How well do first-principles methods describe Ca3Sb2 (P-3m1)?

### Formation energy
| source | value | notes |
|---|---|---|
| r²SCAN | -1.198 eV/atom | calculated |
| r²SCANh | -1.23 eV/atom | calculated |
| HSE06 | -1.121 eV/atom | calculated |
| r²SCAN+rVV10 | -1.187 eV/atom | calculated |
| measured | -728 kJ/mol, or -1.51 eV/atom | formation enthalpy, La2O3 type (D5_2), 298 K |
| measured | -728 kJ/mol, or -1.509 eV/atom | formation enthalpy, hexagonal, 298 K |